DFT results

## HgMg₄Se₂Te₃ (R3m), [112̄0] axis strained uniaxially by +1.6%
PBE0 results
calculated E_g (direct): 2.156 eV

## CsLuCdSe₃ (Cmcm), lattice fixed to that of CsLuCdTe₃
PBEsol results
calculated E_g (direct): 1.826 eV

## Ca₄O₂TeSe (Amm2)
HSE06 results
calculated E_g (direct): 2.383 eV
optical transition energy (median): 6.538 eV

## Cs2Rb2HgSb2 (R-3m), +2% biaxial strain in the (0001) plane, other dimensions held
HSE06 results
calculated E_g (direct): 1.347 eV
hole conductivity effective mass (directional harmonic mean): 1.282 m0
E_strain: 3.035 meV per atom
mean in-plane stress (negative in compression): 0.438 GPa